Within r²SCAN+rVV10, C16H30NiO6 in P-1 is found to have an electrons per atom (filled shells, Ni 3d) of 8.2, a band centre from the valence band top (filled shells, Ni 3d) of -1.56 eV, an electrons per atom (filled shells, H 1s) of 0.6, a band centre from the valence band top (filled shells, H 1s) of -5.87 eV, an electrons per atom (filled shells, C 2p) of 2.8 and a band centre from the valence band top (filled shells, C 2p) of -5.77 eV.